Ba2CoB6O12 in R-3
functional: HSE06
calculated Eg: 4.9 eV